Crystal  Symmetry  System  Theory  Energy relative to the unstrained structure [meV atom⁻¹]  σ_uniaxial (tensile > 0) [GPa]
Li2TlAsI6  R-3, no. 148  +2% uniaxial strain along [0001]  GGA-PBEsol  0.581  0.261